crystal; case; functional; remark; result
reaction Al(CH3)3* → Al(CH3)2* + CH3* on Rh(111) precovered with 1.3 hfac per nm²; 1.57 nm² cell, hfac: hexafluoroacetylacetonate; RPBE//rev-vdW-DF2; -; energy of the transition state relative to the gas-phase reactant -0.69 eV
amorphous multicomponent oxide with In, Ga and Zn cations in a mole ratio of 3:1:1; "In atom (bonded to 6 O; 4.00 Å from the defect) at an O vacancy holding one H (charge -1; as H on metal; the missing O was bonded to 2 In, 1 Ga and 1 Zn; nearest metals Zn at 2.0 Å, Ga at 2.1 Å, In at 2.3 Å, In at 2.5 Å and In at 3.2 Å)"; DFT-r2SCAN; "not checked against measurements; a learned potential made the glass; it may ionize in a larger cell; metals trap two of the electrons, and in HSE06 such forms are almost never as stable as charge +1; without the cell's charged background, about 0.2 eV higher per unit of positive charge; with the core hole its sign may differ"; "initial-state In 1s binding-energy shift (relative to its element's mean in the defect-free film) 0.05 eV; initial-state In 1s binding-energy shift (relative to the same atom without the defect) -0.09 eV"
vitreous GeSe2; one He atom, at one cell's bottleneck, centred 2.21 Å from the nearest atom of the undisturbed glass, closest contact He to Se 2.81 Å, at the transition state; r2SCAN+rVV10; a learned potential made the glass; "harmonic wavenumber of the guest with the glass held still (highest mode) 360 cm-1; harmonic wavenumber of the guest with the glass held still (2nd highest mode) 240 cm-1"
fluorinated monoclinic HfO2(-111), with 18.3 F per nm², after adding 3.1 HF per nm²; one impact of a neutral 25 eV Ar atom, incident along the normal, aimed at a point 0.1 Å from the highest Hf atom, on a line that passes 0.82 Å from F 1.7 Å above the top and 0.10 Å from Hf at the top, slab at 0 K; PBEsol molecular dynamics; "not checked against measurements; one trajectory, not a mean"; "greatest depth of the Ar (below the host's highest atom, negative above it) -1.58 Å; greatest recoil energy of any of the slab's atoms 12.21 eV"
SiO2/Si3N4; "Si dangling bond (backed by three N) with B in place of the Si (charge -2; 6.6 Å into the amorphous Si3N4 from the interface; nearest its centre are B at 0.0 Å, N at 1.5 Å and N at 1.5 Å) in a stack"; PBEsol on HSE06 geometries; "atoms' shifts narrowly missed their lab check; one small model of the interface; its carriers may lie in a trap of the stack's own"; "initial-state Si 2p binding-energy shift caused by the defect (one atom 2.8 Å from the defect's centre, the 3rd highest in value of 4 sorts there) -1.16 eV; initial-state Si 2p binding-energy shift caused by the defect (one atom 2.8 Å from the defect's centre, the 2nd highest in value of 4 sorts there) -0.72 eV; initial-state Si 2p binding-energy shift caused by the defect (one atom 2.8 Å from the defect's centre, the highest in value of 4 sorts there) -0.64 eV; initial-state Si 2p binding-energy shift caused by the defect (one atom 2.9 Å from the defect's centre) -1.90 eV; initial-state N 1s binding-energy shift caused by the defect (one atom 3.1 Å from the defect's centre) -0.86 eV; initial-state N 1s binding-energy shift caused by the defect (one atom 3.2 Å from the defect's centre) -1.17 eV"
AlN(10-10) with NH2 and H coadsorbed on all surface Al and N sites, respectively (one per site); "reaction N-AlEt2* + NH2 → N-AlEt(CH2CH2)* + NH3 (hydrogen abstraction by a radical; following N-H* + AlEt3 → N-AlEt2* + C2H6; the grafted Al is bonded to one N and one NH2 of the surface), 0.93 nm² cell"; HSE06-D3(BJ)//r2SCAN+rVV10; not checked against measurements; "activation barrier (from the adsorbed state) 0.35 eV; transition-state energy (relative to the separated reactants) -0.02 eV; reverse barrier (from the adsorbed products) 1.07 eV; overall barrier (largest rise from any state to a later one, desorption included) 0.44 eV"
amorphous indium-gallium oxide (2:1 In:Ga); "Ga atom (neighbours O at 1.87, 1.90, 1.93 and 2.06 Å; H at 1.75 Å; nearest metal In at 3.17 Å; 1.75 Å from the defect) at an O vacancy holding two H (charge +2; as one H on metal and a hydroxyl; the missing O was bonded to 1 In and 2 Ga; nearest metals Ga at 1.8 Å, Ga at 2.0 Å, In at 2.6 Å, In at 3.3 Å and In at 3.3 Å)"; DFT-r2SCAN; "not checked against measurements; a learned potential made the glass; includes a lasting rearrangement of the glass; without the cell's charged background, about 0.2 eV higher per unit of positive charge; with the core hole its sign may differ"; "initial-state Ga 1s binding-energy shift (relative to its element's mean in the defect-free film) 0.18 eV; initial-state Ga 1s binding-energy shift (relative to the same atom without the defect) 0.52 eV"
amorphous multicomponent oxide with In, Ga and Zn cations in a mole ratio of 3:2:1; In atom (bonded to 5 O at 2.06 to 2.20 Å) (the higher in coupling of 2 such), defect-free, quenched sample 8; DFT-r2SCAN; "such values missed their lab check, which had only other elements; a learned potential made the glass"; "quadrupole coupling C_Q of ¹¹⁵In 282 MHz; field-gradient asymmetry η 0.51"